Calculated properties

With HSE06+SOC, we obtain for the CdTe/ZnxMg1−xTe (x = 0.1875) heterojunction on CdTe(110) a conduction band discontinuity ΔEc (positive if higher in Zn0.1875Mg0.8125Te) of 0.736 eV, a valence band discontinuity ΔEv (positive if higher in CdTe) of 0.492 eV, a calculated energy gap of CdTe of 1.27 eV and a calculated energy gap of Zn0.1875Mg0.8125Te of 2.49 eV.
Calculations on P63/mmc C(0001) on P42/mnm GeO2(100) with r2SCAN+rVV10 yield a shortest interfacial contact distance of 3.17 Å and an interface dipole (ID) of -1.51 eV.
Calculations on Ru(0001) deposited on bixbyite-type In2O3(110) with r2SCAN+rVV10 (remark: this method failed a lab check: a work of adhesion's change between two substrates) yield an interfacial work of separation of 2.09 J/m^2, a work of adhesion (limited to the metal's work of cohesion) of 2.09 J/m^2 and an equilibrium contact angle of 111 °.
Calculations on rhombohedral BaTiF6(11-20) with a rhombohedral SrSn2As2(0001) overlayer with r2SCAN+rVV10 yield a shortest interfacial contact distance of 2.96 Å and an interface dipole (ID) of -0.962 eV.
With a dielectric-dependent hybrid+SOC, we obtain for the β-Al0.5In0.25Ga1.25O3/β-Al1.25In0.5Ga0.25O3 heterojunction on β-Al1.25In0.5Ga0.25O3(−201) a conduction band discontinuity ΔEc (positive if higher in β-Al1.25In0.5Ga0.25O3) of 0.400 eV, a calculated energy gap of β-Al0.5In0.25Ga1.25O3 of 5.12 eV and a calculated energy gap of β-Al1.25In0.5Ga0.25O3 of 5.59 eV.
With r2SCAN+rVV10, we obtain for anosovite-type Ta3N5(001) with a face-centered cubic Th(100) overlayer a shortest interfacial contact distance of 2.27 Å and an interface dipole (ID) of 0.490 eV.
With r2SCAN+rVV10 with HSE06 band edges, we obtain for orthorhombic AlGaN2(010) [wurtzite (10-10)] with a tetragonal Nb5Se4(100) overlayer (remark: this method failed a lab check: a barrier's change between two metals on one substrate) an Ec − EF at the interface of 1.83 eV and an EF − Ev at the interface of 2.55 eV.
Calculations on a film of C-type Lu2Si2O7(110) on orthorhombic RbO(011) with r2SCAN+rVV10 with HSE06 band edges yield a valence band discontinuity ΔEv (positive if higher in Lu2Si2O7) of -2.96 eV and a conduction band discontinuity ΔEc (positive if higher in Lu2Si2O7) of 0.265 eV.
With r2SCAN+rVV10 with HSE06 band edges, we obtain for a bilayer with MoSeS on top of MoxW1−xTe2 (x = 0.25) a conduction band discontinuity ΔEc (positive if higher in MoSeS) of -0.658 eV.
With r2SCAN+rVV10 with HSE06 band edges, we obtain for orthorhombic MoO3(100) with a rutile-type IrO2(100) overlayer (remark: this method failed a lab check: a barrier's change between two metals on one substrate) an Ec − EF at the interface of 0.762 eV and an EF − Ev at the interface of 2.44 eV.
Calculations on a film of tetragonal MgF2(101) on orthorhombic PtF4(010) with r2SCAN+rVV10 with HSE06 band edges yield a valence band discontinuity ΔEv (positive if higher in MgF2) of -2.52 eV and a conduction band discontinuity ΔEc (positive if higher in MgF2) of 3.81 eV.
With r2SCAN+rVV10, we obtain for monoclinic Zn2V2O7(111) with a hexagonal CdS(10-10) overlayer an interfacial work of separation of 0.581 J/m^2, a shortest interfacial contact distance of 2.27 Å and an interface dipole (ID) of 0.286 eV.